{"compound": "Cd₂HgSe₃", "space_group": "Cc", "system": "lanthanum incorporated on the mercury sublattice (La_Hg), growth conditions most conducive to defect formation", "method": "r2SCAN+rVV10 with HSE06 band edges", "formation energy at the VBM for charge state +1 [eV]": 0.56, "formation energy at the VBM for charge state 0 [eV]": 1.49}
{"compound": "β-Si3N4", "space_group": "P63/m", "system": "Pt on Si's site", "method": "DD-RSH-CAM", "(2+/+) CTL above the VBM [eV]": 0.27, "(2+/+) CTL below the CBM [eV]": 6.65, "(+/0) CTL above the VBM [eV]": 1.38, "(+/0) CTL below the CBM [eV]": 5.54, "(0/−) CTL above the VBM [eV]": 2.50, "(0/−) CTL below the CBM [eV]": 4.41}
{"compound": "V₂Mg₂CuO₈", "space_group": "P2₁/c", "system": "(1 0 1) face, terminated by O (out of CuO₂) over MgO, a half-occupied layer of O, V, O, CuO (out of CuO₂), O, V, MgO and 2 O", "method": "r2SCAN", "position of filled surface states above the valence band edge [eV]": 0.24, "direction-averaged surface stress (tensile positive) [N/m]": 0.2}
{"compound": "U2N2Se", "space_group": "P-3m1", "system": "(0001) surface, ending in half a plane of Se over U", "method": "r2SCAN", "direction-averaged surface stress (tensile positive) [N/m]": -0.6}
{"compound": "LaPd₀.₅Ni₀.₅Ge₂", "space_group": "Cmcm", "system": "random substitutional alloy", "method": "r2SCAN", "V/N [Å³ per atom]": 20.2}
{"compound": "Pb₃NiLa₅", "space_group": "P6₃/mcm", "system": "(0001) face, terminated by La (out of La₂Ni) over La₃Pb₃", "method": "r2SCAN", "E_vac − E_F [eV]": 2.50}
{"compound": "CuCa₂F₈", "space_group": "C2/m", "system": "(1 1 0) face, terminated by F over F and Cu, from the bulk band edges", "method": "r2SCAN", "remark": "The electron affinity lies outside the usual range, so it may be wrong", "ionization potential (IP) [eV]": 9.47}
{"compound": "MgZn₂As₂O₈", "space_group": "P2₁/c", "system": "arsenic on the magnesium site (As_Mg), growth conditions most conducive to defect formation", "method": "r2SCAN with HSE06 band edges", "remark": "further charges may be stable", "formation energy at the VBM for charge state +1 [eV]": -1.08}